First-principles data

γ-GeSe in P63mc by rev-vdW-DF2 → calculated density 5.27 g cm⁻³, energy relative to competing phases 22 meV/atom; vs experiment: GeSe (orthorhombic, Pnma): density = 5.529 g/cm³
TlInSe2 in P63/mmc by r2SCAN+rVV10 → calculated density 7.41 g cm⁻³, atomisation energy per atom 3.24 eV/atom; vs experiment: TlInSe2 (tetragonal, I4/mcm): density = 7.18 g/cm³ (single crystal, 293 K)
half-Heusler NiTiSb by DFT (r2SCAN) → calculated density 7.34 g cm⁻³, atomisation energy per atom 4.51 eV/atom, Fermi-level density of states 0.94 per eV per atom
RhNbO4 in I41md by r2SCAN+rVV10 → calculated density 6.46 g cm⁻³, energy relative to competing phases -9 meV/atom, atomisation energy per atom 6.11 eV/atom
MoGeSi in I4mm by r2SCAN+rVV10 → calculated density 7.72 g cm⁻³, energy relative to competing phases 48 meV/atom, atomisation energy per atom 5.25 eV/atom, Fermi-level density of states 0.07 per eV per atom
YTiO2N in P63/mmc by r2SCAN+rVV10 → calculated density 4.87 g cm⁻³, atomisation energy per atom 7.02 eV/atom
TeO2 (tellurium(IV) oxide) in I4_1/a, tetragonal by r2SCAN+rVV10 → calculated density 6.02 g cm⁻³, energy relative to competing phases 42 meV/atom, atomisation energy per atom 3.81 eV/atom; vs experiment: TeO2 (P41212): cohesive energy = 3.57 eV per atom (heats of formation); TeO2 (α (paratellurite), P41212): density = 6 g/cm³ (single crystal)
K3Au3Sb2 in R-3m by r2SCAN+rVV10 → calculated density 6.71 g cm⁻³, energy relative to competing phases -31 meV/atom, atomisation energy per atom 2.98 eV/atom
Mg2SrN2 in P-3m1, trigonal by DFT (r2SCAN) → calculated density 3.80 g cm⁻³, atomisation energy per atom 3.83 eV/atom
LiThPd2As2 in P63/mmc by DFT (r2SCAN) → calculated density 9.13 g cm⁻³, atomisation energy per atom 4.56 eV/atom, Fermi-level density of states 0.331 per eV per atom
RuTaAs in F-43m, cubic by DFT (r2SCAN) → calculated density 11.35 g cm⁻³, energy relative to competing phases -26 meV/atom, atomisation energy per atom 6.23 eV/atom
Ru2ScSi2 in I4/mmm, tetragonal by DFT (PBEsol) → calculated density 6.51 g cm⁻³, Fermi-level density of states 0.56 per eV per atom
Pd4Nb5P4 in I4/m, tetragonal by r2SCAN+rVV10 → calculated density 8.70 g cm⁻³, energy relative to competing phases 13 meV/atom, atomisation energy per atom 5.90 eV/atom, Fermi-level density of states 0.41 per eV per atom
LiCs2PS4 in Fddd, orthorhombic by DFT (r2SCAN) → calculated density 2.88 g cm⁻³, energy relative to competing phases -38 meV/atom, atomisation energy per atom 3.48 eV/atom
Zn4SbPI2 in R3m, rhombohedral by r2SCAN+rVV10 → calculated density 5.29 g cm⁻³, energy relative to competing phases 228 meV/atom, atomisation energy per atom 2.12 eV/atom, Fermi-level density of states 0.23 per eV per atom
Al2TiSi in I-4m2, tetragonal by DFT (PBEsol) → calculated density 3.71 g cm⁻³, Fermi-level density of states 0.26 per eV per atom
Sn2KSbTe4 in R-3m, rhombohedral by r2SCAN+rVV10 → calculated density 5.62 g cm⁻³, atomisation energy per atom 3.04 eV/atom
Li5BiO5 in C2/m by DFT (r2SCAN) → calculated density 4.65 g cm⁻³, energy relative to competing phases 0 meV/atom, atomisation energy per atom 3.99 eV/atom
La2H5 in R-3m, rhombohedral by r2SCAN+rVV10 → calculated density 5.35 g cm⁻³, energy relative to competing phases 9 meV/atom, atomisation energy per atom 3.61 eV/atom, Fermi-level density of states 0.16 per eV per atom
Al2NbTi in P4/mmm, tetragonal by DFT (r2SCAN) → calculated density 4.97 g cm⁻³, energy relative to competing phases -6 meV/atom, atomisation energy per atom 5.00 eV/atom, Fermi-level density of states 0.52 per eV per atom
TaGaZn2N4 in I-42m, tetragonal by DFT (r2SCAN) → calculated density 7.45 g cm⁻³, energy relative to competing phases 22 meV/atom, atomisation energy per atom 4.77 eV/atom
NbZrYH3 in P4/nmm, tetragonal by DFT (r2SCAN) → calculated density 5.86 g cm⁻³, energy relative to competing phases 52 meV/atom, atomisation energy per atom 4.38 eV/atom, Fermi-level density of states 0.45 per eV per atom
CdAc2O4 in P4_2/nmc, tetragonal by DFT (r2SCAN) → calculated density 8.65 g cm⁻³, atomisation energy per atom 5.67 eV/atom
CaC (calcium monocarbide) in Cmcm, orthorhombic by DFT (r2SCAN) → calculated density 2.66 g cm⁻³, atomisation energy per atom 4.69 eV/atom, Fermi-level density of states 0.276 per eV per atom
Bi2S3 in R-3m by r2SCAN+D4 → calculated density 6.47 g cm⁻³, energy relative to competing phases 32 meV/atom; vs experiment: Bi2S3 (bismuthinite, Pnma): density = 6.78 g/cm³ (natural mineral)
ZnTa2C in P6_3/mmc, hexagonal by DFT (r2SCAN) → calculated density 12.82 g cm⁻³, atomisation energy per atom 6.70 eV/atom, Fermi-level density of states 0.231 per eV per atom
ZrHfN2 in P6_3/mmc, hexagonal by DFT (r2SCAN) → calculated density 10.40 g cm⁻³, atomisation energy per atom 7.38 eV/atom, Fermi-level density of states 0.061 per eV per atom
SrSb2 in Fd-3m, cubic by DFT (PBEsol) → calculated density 5.97 g cm⁻³, Fermi-level density of states 0.59 per eV per atom
AuReP4 in C2/m, monoclinic by DFT (r2SCAN) → calculated density 7.91 g cm⁻³, energy relative to competing phases 191 meV/atom, atomisation energy per atom 4.23 eV/atom, Fermi-level density of states 0.33 per eV per atom
ZrCu4Te4 in P-43m, cubic by r2SCAN+rVV10 → calculated density 6.43 g cm⁻³, energy relative to competing phases 75 meV/atom, atomisation energy per atom 3.96 eV/atom
IrBe3 in Immm by DFT (r2SCAN) → calculated density 9.53 g cm⁻³, energy relative to competing phases -1 meV/atom, atomisation energy per atom 5.15 eV/atom, Fermi-level density of states 0.11 per eV per atom
FePTe in P21/c by DFT (r2SCAN) → calculated density 7.16 g cm⁻³, energy relative to competing phases 74 meV/atom, atomisation energy per atom 3.67 eV/atom